Computed values

monoclinic NdMnOTe2 (C2/m) was studied in GGA-PBEsol, where its formation energy per atom equals -1.49 eV per atom.
Within HSE06 hybrid DFT, rhombohedral CsZnCdBO3Cl2 (R3) (under 0.5 GPa pressure) is found to have a volume per atom of 24.8 A^3/atom.